Simulation summary

## alpha-Si3N4 (P31c), interstitial Mn
r2SCAN with HSE06 band edges results
remark: a lower state may be missing
zero-phonon transition energy for hole capture by the q = +1 defect: 3.36 eV
relaxation energy E_rel (hole capture, initial charge +1): 0.66 eV
mean phonon energy ħω for hole capture at q = +1: 78 meV
Huang–Rhys factor (lower bound) for hole capture in the +1 charge state: 8.5
crossing-point barrier for nonradiative multiphonon hole capture by the center in charge state +1: 2.75 eV
emission linewidth at 300 K for hole capture by the +1 charge state: 0.56 eV

## Al_i in amorphous WN, starting positions at the largest voids, after relaxation, mean over sites
r2SCAN results
remark: a learned potential made the glass
Bader partial charge of aluminum at the transition state of the lowest-activation-energy hop: 2.37 e
V_Bader(Al) at the lowest-barrier saddle point: 4.5 Å³
m_Al at the transition state (TS) of the lowest-barrier hop: 0.0 Bohr magnetons
Al nearest-neighbor distance in the transition state of the easiest hop: 1.84 Å

## Sr + Pd system (two neutral atoms in free space), lowest state found, positive when the dipole vector (− to +) points toward Pd
scalar-relativistic r2SCAN results
dipole moment at R = 2.2 Å: -4.44 D

## gaseous GaMe(OH)2, name: dihydroxo(methyl)gallium
ωB97X-D3(BJ) results
Ga–C interatomic distance: 1.946 Å
shortest Ga–O bond length (central atom to ligand): 1.784 Å
maximum centre-to-ligand Ga–O distance: 1.794 Å
smallest C–Ga–O valence angle: 122 degrees
max. bond angle C-Ga-O: 127 degrees
O–Ga–O interatomic angle: 111 degrees

## Mo(CH2CHCH2)(CO)2(a) → Mo(CH2CHCH2)(CO)(a) + CO(a) on the molybdenum (321) surface
r2SCAN+rVV10//rev-vdW-DF2 results
remark: this method puts whole depositions too far uphill
reaction energy for separately adsorbed reactants and products: 0.00 eV

## Si dangling bond with three Si back-bonds in the near-interface region of Si(001) covered by Al2O3, 0.6 Å into the Si from interface 2, the lower (001) face of Si against Al2O3, Fermi level at the VBM of Si, against H2 molecules
HISS results
remark: one site in one model; not checked against measurements
formation energy in charge state +1, referenced to the H-passivated site: 1.14 eV
formation energy in charge state 0, referenced to the H-passivated site: 1.27 eV
formation energy in charge state -1, referenced to the H-passivated site: 2.37 eV

## reaction (MeCp)* → cyclo[C(CH2)CHCHCHCH]* + H* on Si-terminated PtSi(011) (axes b < a < c)
harmonic transition-state theory on optB88-vdW//rev-vdW-DF2 results
remark: the same calculation in rev-vdW-DF2 missed its lab check on barriers; the barrier may be too low, as DFT didn't follow the whole path
log10(k1/s⁻¹), forward step, T = 200 °C: 6.0
log10(k1/s⁻¹), forward step, T = 300 °C: 7.3
log10(k1/s⁻¹), forward step, T = 400 °C: 8.3
log10 of the reverse rate coefficient in s⁻¹ per surface site at 300 °C, for unit coverages of the reacting species: 0.6

## gas-phase reaction C6H5NH2 + cyclo[CH2SiH2CH2SiH2] → C6H5NHSiH2CH2SiH2CH3, second reactant: a molecular model of a carbosilane ring of two Si; surface modeled: a low-k organosilicate
transition-state theory with Eckart tunneling on ωB97M-V//ωB97X-D3(BJ) results
remark: not checked against measurements
log10 of the high-pressure-limit rate constant (cm³ molecule⁻¹ s⁻¹) at 100 °C: -34.5
log10 of the high-pressure-limit rate constant (cm³ molecule⁻¹ s⁻¹) at 200 °C: -30.5
log10 of the high-pressure-limit rate constant (cm³ molecule⁻¹ s⁻¹) at 300 °C: -27.8
log10 of the high-pressure-limit rate constant (cm³ molecule⁻¹ s⁻¹) at 400 °C: -25.9

## a regular Al-O bond near the interface of Al2O3 on As-terminated In0.5Ga0.5As(001), 1.0 Å into the amorphous Al2O3 from interface 1, the upper As-terminated (001) face of In0.5Ga0.5As against Al2O3, total charge 0, reaction: Al-O + HF → Al-F + H-O
r2SCAN results
remark: one path at one site in one model; the bonds that change differ from those named; not checked against measurements
Ea,fwd: 1.10 eV
barrier height for the reverse reaction: 0.83 eV
reaction energy, ΔE: 0.27 eV

## InGaZnO4 in a low-density amorphous state at 4.75 g/cm³, O atom (neighbours Ga at 1.84 Å (which has 3 O), Ga at 1.87 Å (4 O), In at 2.34 Å (5 O); 2.59 Å from the defect) at an O vacancy holding two H (charge 0; as two H on metals; the missing O was bonded to 2 In, 1 Ga and 1 Zn; nearest metals In at 2.0 Å, Ga at 2.3 Å, In at 2.5 Å, Zn at 2.5 Å and Zn at 3.4 Å)
r2SCAN ΔSCF results
remark: not checked against measurements; a learned potential made the glass
O 1s core-level binding energy shift relative to the O average in the defect-free film: 0.08 eV

## reaction Ir(Me-amd)(CO)2* → Ir(CO)2* + Me-amd* on Ir(111), Me-amd: N,N'-dimethylacetamidinate
RPBE//rev-vdW-DF2 results
remark: DFT didn't follow the whole path
forward activation barrier from the adsorbed reactant: 0.81 eV
apparent activation barrier, referenced to the gas-phase reactant: -0.65 eV

## bare W(110), (cyclopentadienyl)tris(dimethylamido)hafnium adsorbed on a full inhibitor layer of acetic acid (bound by AcOH → C2H3O2* + ½ H2; 7.4 per nm²), 1.48 nm² cell, gas at 10 Pa
transition-state theory on optB88-vdW//r2SCAN+rVV10 results
remark: not checked against measurements; with estimated vibrations
log10 of the equilibrium fractional coverage by the intact molecule at 250 °C, ignoring reactions: -8.6